Simulation summary

Calculations on GaMn2Ni3 [C2/m] with OFR2 yield a calculated density of 8.52 g cm⁻³ and a DOS at EF of 0.39 per eV per atom.